DFT results

We ran r²SCAN+rVV10 on layered hexagonal (held flat) ZnO with Be on 8.33% of the cation sites (clamped to the wurtzite phase's (0001) plane at -3% biaxial strain, one quasi-random Zn44Be4O48 cell) and found that its mean Bader charge of Zn is 1.28 e, its mean Bader charge of Be is 1.75 e and its mean Bader charge of O is -1.32 e. We ran r²SCAN+rVV10 on layered hexagonal ZnO doped with 25 cat% Cd, held flat (clamped to the wurtzite phase's (0001) plane at +3% biaxial strain, one quasi-random Zn36Cd12O48 cell) and found that its mean Bader charge of Zn is 1.30 e, its mean Bader charge of Cd is 1.23 e and its mean Bader charge of O is -1.28 e. When w-ZnS:Cd with Cd at 50% of cation sites (stress-free, one quasi-random Zn24Cd24S48 cell) is calculated with r²SCAN+rVV10, the mean Bader charge of Zn is 0.98 e, the mean Bader charge of Cd is 0.93 e and the mean Bader charge of S is -0.95 e. We ran r²SCAN+rVV10 on layered hexagonal ZnO doped with 8.33 cat% Cd, held flat (clamped to the wurtzite phase's (0001) plane at +1% biaxial strain, one quasi-random Zn44Cd4O48 cell) and found that its mean Bader charge of Zn is 1.30 e, its mean Bader charge of Cd is 1.23 e and its mean Bader charge of O is -1.30 e. We ran r²SCAN+rVV10 on layered hexagonal ZnS doped with 33.3 cat% Ca, held flat (stress-free, one quasi-random Zn32Ca16S48 cell) and found that its mean Bader charge of Zn is 0.99 e, its mean Bader charge of Ca is 1.50 e and its mean Bader charge of S is -1.16 e.